First-principles data

Crystal, Symmetry, Functional, Shortest distance from Ti to its first shell of neighbours [Å], Longest distance from Ti to its first shell of neighbours [Å]
zirconium titanium nitride Zr4Ti3N7, C2/m, DFT-PBEsol, 2.114, 2.230
TiTa2W2Cr, C2/m, DFT-PBEsol, 2.534, 2.603
titanium palladium silicide TiPdSi2, P2_1/m, DFT-PBE, 2.584, 2.772
Hf3TiO8, P2/m, DFT-PBE, 1.968, 2.029
TiSnTe4, P2/m, PBE+D3(BJ), 2.749, 2.770
titanium nickel silicide TiNiSi4, P2/c, DFT-PBEsol, 2.569, 2.678
titanium tantalum silicide TiTaSi4, P2_1/m, DFT (r2SCAN), 2.578, 2.851
tantalum titanium carbide Ta5TiC6, C2/m, DFT (r2SCAN), 2.207, 2.212
TiMoGe2Si2, C2, DFT-PBEsol, 2.573, 3.237
BST 50/50, Pm, DFT-PBE, 1.847, 2.235
Ti4MoN5, C2/m, DFT-PBEsol, 2.057, 2.158
Ti2Sn2S5Te3, Pm, PBE+D3(BJ), 2.364, 2.477